DFT results

1. Sc4Ag3LiS8 (R-3m): r2SCAN+rVV10 net spin moment 0.00 μB per atom